Simulation summary

Hf5N2 (C2/c) by GGA-PBEsol => magnetic moment per atom 0.0 Bohr magnetons per atom
(0 2 1) PdZnIn surface (#63) by r²SCAN => work function 4.3 eV